HfO2 (Pca2_1), F substitutional on O paired with a Sc substitutional on Hf, charge +1, spin 1/2, on the O site with 3 Hf at a mean 2.10 Å, about C1 symmetry, nucleus: O with 4 Hf at 2.14 to 2.24 Å, 2.69 Å from the atom with the most spin / HSE06 hybrid DFT (remark: a lower, rearranged state exists; the electron may be partly the host's own) / net p spin on the atom (in its PAW sphere) 0.022 electrons